melt-quenched amorphous InGaZnO4 (quench rate 3 K/ps), In atom (with a share of the trapped electrons; neighbours O at 2.27, 2.30, 2.35, 2.44 and 2.51 Å; H at 2.03 Å; nearest metal Ga at 2.73 Å; 1.74 Å from the defect) at an O vacancy holding one H (charge -1; as H on metal; the missing O was bonded to 2 In and 1 Ga; nearest metals Ga at 1.7 Å, In at 1.8 Å, In at 2.2 Å, Ga at 3.3 Å and Zn at 3.5 Å) by LAK ΔSCF on r2SCAN geometries (remark: not checked against measurements; a learned potential made the glass; it may ionize in a larger cell; metals trap two of the electrons, and in HSE06 such forms are almost never as stable as charge +1; without the cell's charged background, about 0.2 eV higher per unit of positive charge) -> In 3d binding energy relative to the average for indium in the defect-free film -0.21 eV